DFT results

r²SCAN gives Mg2Ir3Zn3 (Amm2) a unit-cell edge length a of 2.866 Å, a unit cell dimension b of 11.84 Å, a lattice parameter c of 7.007 Å, a theoretical density of 11.47 g/cc, an average distance from each atom to its closest neighbor of 2.606 Å and a minimum distance between any two atoms of 2.582 Å.
HSE06 predicts that the (101) face of Sc3PdGa2 (P4/mmm) (12.6 Å thick layer) (remark: doubtful: it includes the strain energy of another functional's geometry) has a γ_surf of 1.56 J m⁻².
r²SCAN predicts that a P substitutional (site 6 of 9) in Si (elemental silicon) (P21/m) (on 1 of 36 sublattice sites) has a theoretical maximum bandgap in the neighbourhood of the Fermi energy of 0.637 eV and a theoretical energy separation between the highest filled and lowest empty states of 0.000 eV. In experiments on undoped Si (α), the band gap is 1.1 eV.
r2SCAN+SOC predicts that the (110) face of Sc5Ru4Au (P4/mmm) (4.5 Å thick layer) has a work function φ of 3.38 eV.
PBEsol gives Ti4Fe2As3 (Amm2) a minimum optical phonon frequency ω_min at the Γ point (imaginary modes negative) of 122.2 cm⁻¹.
PBEsol predicts that the (010) face of Zr2VN3 (Immm) (4.5 Å thick layer) has a magnetic moment of 0.20 μB/atom.
r²SCAN predicts that the neutral W vacancy in V2W (I4/mmm) (27-atom supercell, V-rich conditions) has an energy of formation of 3.28 eV.
r2SCAN+D3(BJ) gives a two-dimensional structure of InRhBr6 (C2) (2-layer) (remark: doubtful) a m_h* (harmonic average over directions) of 2.822 m₀.